FeCo3Ru4Ni6 (Pm); DFT (PBEsol); volume per atom 11.5 Å3/atom
Hf3ZrS3Se5 (Cm); MACE-MPA-0+D3(BJ) (machine-learned potential); volume per atom 23.2 Å3/atom
ordered Sr0.75Ca0.25O3 (C2); DFT (PBEsol); volume per atom 13.6 Å3/atom
Ba5P2OSe (P4/mmm); HSE06 hybrid DFT; volume per atom 33.6 Å3/atom